{"compound": "Ba3Pb2(BO3)3Br", "space_group": "C2221", "system": "(110) surface", "method": "r²SCAN+rVV10", "remark": "from the mean of two faces 1.0 eV apart", "χ (semilocal DFT) [eV]": 1.03, "ionization potential (semilocal DFT) [eV]": 4.63}
{"compound": "cesium sodium lutetium telluride (CsNaLu2Te4)", "space_group": "#166", "system": "(01-18) facet", "method": "r²SCAN+rVV10", "χ (semilocal DFT) [eV]": 2.97, "ionization potential (semilocal DFT) [eV]": 4.48}